formula  case  theory  remark  nuclear quadrupole coupling constant C_Q of ⁶⁷Zn [MHz]
amorphous In-Ga-Zn oxide (In:Ga:Zn = 4:2:3)  Zn atom (bonded to 4 O at 1.89 to 2.04 Å), defect-free, quenched sample 1  HSE06 on r2SCAN geometries  such values missed their lab check; a learned potential made the glass  19.7